At the HSE06 hybrid DFT level, interstitial C near the interface of SiO2 on the polar faces of 4H-SiC (2.2 Å into the amorphous SiO2 from interface 2, the C face, (000-1), of 4H-SiC against SiO2, bonded to 2 O + 1 Si at charge +2, bonded to 1 O + 2 Si at charge -2) (remark: one site in one model; one charge is only metastable; this method missed its lab check) shows a transition level above valence band of 4H-SiC (-1/-2) of 4.14 eV, a transition level below conduction band of 4H-SiC (-1/-2) of -1.01 eV, a transition level above valence band of amorphous SiO2 (-1/-2) of 6.41 eV and a transition level below conduction band of amorphous SiO2 (-1/-2) of 1.06 eV.